Computed values

compound, symmetry, case, method, result
ScNi4Ge, Cmmm, -, r2SCAN, formation enthalpy -0.4 eV/atom
rock-salt manganese mononitride, -, (110) facet, RPBE, DFT-RPBE adsorption energy E_ads of H -0.36 eV; energy of adsorption of OH (GGA-RPBE) -0.18 eV; H adsorption energy minus OH adsorption energy (RPBE) -0.18 eV